Simulation summary

Calculations on the gas-phase reaction RuCl4 + HCOOH → Ru(HCOO)Cl3 + HCl with ωB97X-D3(BJ) (remark: a ground state's spin is unsure) yield a first reactant's reacting Ru–Cl bond length of 2.16 angstrom, a MBO(Ru–Cl) for the reacting bond in the first reactant of 1.10 and an atomic charge of Ru in the first reactant from Hirshfeld population analysis of 0.51 e. Calculations on the gas-phase protonolysis TS for RuHCl3 + H2 → RuH2Cl2 + HCl (singlet pathway) with ωB97X-D3(BJ) yield a r_Ru–Cl (breaking bond) of 2.40 angstrom, a MBO of the breaking Ru–Cl bond of 0.70, a hydrogen–hydrogen separation in the breaking bond of 1.92 angstrom, a Mayer bond order for the hydrogen–hydrogen bond being cleaved of 0.00, a Ru-H distance (forming bond) of 1.60 angstrom and a BO_Mayer(Ru–H) of the forming bond of 0.58.